crystal & space group & system & method & result \\
\hline
CoNbB2 & Pnma, no. 62 & Zn substituting for Co (ZnCo), site fraction 1/8 & DFT-r2SCAN & substitution energy 1.3 eV \\
Cu2PtMn(100) surface & I4/mmm, no. 139 & 7.4-Å-thick slab & DFT-HSE06 & workfunction 4.2 eV \\
Ge5Si(001) surface & C2/m, no. 12 & H-capped slab of thickness 10.2 Å & DFT-PBEsol & electron affinity (EA) 3.5 eV \\
L12 Mn3Sb(111) surface & Pm-3m, no. 221 & 4.3-Å-thick slab & DFT-HSE06 & magnetic moment 3.2 μ_B/atom \\